Simulation summary

At the r2SCAN level, hexagonal BaBe₂(BO₃)F₃ (space group P6₃) shows a stiffness coefficient c11 of 228 GPa, a stiffness coefficient c12 of 71.1 GPa, a stiffness coefficient c13 of 26.3 GPa, a stiffness coefficient c33 of 63.8 GPa and a stiffness coefficient c44 of 25.9 GPa. At the r2SCAN level, tetragonal Nb₅Rh₄Cu (space group P4/mmm) shows a Nb 4d orbital occupancy per atom of 4.2, a Nb 4d-band center vs. EF (occupied states) of -2.38 eV, a Rh 4d orbital occupancy per atom of 8.2, a Rh 4d-band center vs. EF (occupied states) of -2.98 eV, a Cu 3d orbital occupancy per atom of 9.6 and a Cu 3d-band center vs. EF (occupied states) of -3.40 eV. According to r2SCAN, orthorhombic ScNiIn (space group Pmma) has a shortest Ni–Ni bond length of 2.53 Å, a nearest-neighbour bond length d(Ni–In) of 2.60 Å and a nearest-neighbour bond length d(Sc–Ni) of 2.66 Å. According to r2SCAN, rhombohedral Sr₃CdPtO₆ (space group R3̄c) has an in-plane (ab) electron effective mass of 0.60 m_e and an electron effective mass along c of 0.49 m_e. According to r2SCAN, orthorhombic Ni₃Rh₃Pt₂ (space group Pmmm) has a ħω_p of 5.76 eV, a √⟨v_F²⟩ of 4.02 ×10⁵ m/s, a ρ0λ product of 6.67 ×10⁻¹⁶ Ω m², a smallest principal plasma frequency of 5.59 eV, a maximum plasma energy ħω_p of 5.88 eV and a ρλ along the most favorable axis of 6.41 ×10⁻¹⁶ Ω m². At the r²SCAN+U shifted to the HSE06 gap level, tetragonal Mg₂FeF₆ (space group P4₂/mnm) shows an ordinary refractive index at 589 nm of 1.44 and a refractive index for 589 nm light polarised parallel to the c-axis of 1.45. According to r2SCAN, cubic Tl₄Pa₃SbO₁₂ (space group Im3̄m) has an average QTAIM atomic volume of Tl of 24.4 Å^3, an average QTAIM atomic volume of Pa of 15.3 Å^3, an average QTAIM atomic volume of Sb of 9.6 Å^3 and an average QTAIM atomic volume of O of 13.6 Å^3. According to r2SCAN, Sc4GaAsSe2 (space group P2/m) has an average net Bader charge per Sc atom of 1.60 e, an average net Bader charge per Ga atom of -1.76 e, an average net Bader charge per As atom of -1.79 e and an average net Bader charge per Se atom of -1.43 e. According to r2SCAN, rhombohedral Mg₂NiCr₃S₈ (space group R3̄m) has an electric field gradient Vzz at Mg of -0.03 ×10²¹ V/m², an electric field gradient Vzz at Ni of -1.07 ×10²¹ V/m², a nickel electric field gradient (EFG) asymmetry parameter of 0.00, a magnitude of CQ(Ni) of 4.18 MHz, a highest zero-field quadrupole resonance frequency of the Ni nuclei of 2.09 MHz and an electric field gradient Vzz at Cr of -1.19 ×10²¹ V/m². According to HSE06, hexagonal Sr₅V₃O₁₂(O₂) (space group P6₃/m) has a max abs(m) in O atomic spheres of 0.34 μB. According to r²SCAN+rVV10, La4ZrP5 (space group I4) has a DOS at EF of 0.23 per eV per atom. According to r2SCAN, cubic K₂UZrO₆ (space group Fm3̄m) has an average QTAIM atomic volume of K of 17.4 Å^3, an average QTAIM atomic volume of U of 14.0 Å^3, an average QTAIM atomic volume of Zr of 10.2 Å^3 and an average QTAIM atomic volume of O of 14.7 Å^3.